First-principles data

Si₄GeC₂Sn (space group Pm) was studied in PET-MAD-S 1.6 (machine-learned potential) (remark: doubtful: the cell and its end members may not have kept one structure), where its Si₄Ge₃Sn–Si₄C₃Sn mixing energy (Pm endmembers as reference) equals -62.55 meV atom⁻¹.